First-principles data

compound, symmetry, system, lab value, method, remark, surface energy [J/m2]
BaPtTeO6, P312, (10-12) facet, -, r²SCAN, may be polar, 1.05
HoGa, Pm-3m, (111) surface, -, r²SCAN, -, 1.22
WC-type ZrSe, -, (10-10) facet, -, GGA-PBEsol, -, 1.56
CaZn7O8, P3m1, (21-30) facet, -, r²SCAN, -, 0.99
Y3IrO, Cmcm, (010) facet, -, r²SCAN, -, 0.88
TlBiP2S6, P21, (101) facet, -, r2SCAN+rVV10, -, 0.27
Ag16ScGa7B8Se32, I-4, (103) facet, -, r²SCAN, may be polar, 0.51
hcp Tm, P63/mmc, (0001) surface, -, r2SCAN+rVV10, -, 1.38
SrAlSiN3, Cc, (100) facet, -, r²SCAN, may be polar, 1.88
TaV2W2Si10, I4/mmm, (110) surface, -, r²SCAN, -, 2.27
Ti3Ga2N, P4132, (111) surface, -, r²SCAN, -, 1.98
FeSi-type osmium monosilicide, -, (210) facet, -, r²SCAN, -, 2.52
hcp thallium, -, (11-23) facet, Tl (phase not stated): mean surface energy = 0.562 J/m² (525 to 559 K), r2SCAN+rVV10, -, 0.56
Ba5Zn5In, P-6m2, (11-20) facet, -, r²SCAN, -, 0.56
Ag24TeS7F8, R3, (02-21) surface, -, r²SCAN, -, 0.41
Y2ZnSe4, Fd-3m, (310) facet, -, r²SCAN, -, 0.60